At the HSE06 level, cubic SrLaAgGe (F-43m, #216) (remark: doubtful) shows a density of states within about 0.2 eV of the Fermi level of 0.391 states/eV per atom and a mean Fermi velocity of 3.614 10⁵ m/s.